DFT (PBE) predicts that beta-GaN(110) surface (7.9 Å thin film) has an electron affinity of 3.98 eV. In the lab, GaN (wurtzite, P63mc) shows an electron affinity of 4.1 eV (298 K).
DFT (PBEsol) predicts that Ga4Al4P3As5 [Pm] has a theoretical widest gap near the Fermi level of 1.010 eV and a theoretical gap between filled and empty levels of 1.010 eV.
DFT (PBE) predicts that CoCu3(110) surface [Fm-3m, cubic] (4.1 Å thin film) has a density of states within about 0.2 eV of the Fermi level of 1.047 states/eV per atom, a spin polarisation near the Fermi level of -71.54 % and a largest spin moment on one atom of 1.670 μB.
PBE+D3(BJ) predicts that TiS2 [P-3m1, trigonal] has a density of states within about 0.4 eV of the Fermi level of 0.213 states/eV per atom.